Calculated properties

Crystal; Space group; Method; Static εr
SrBi2B4O10; P-1; r²SCAN; 12.8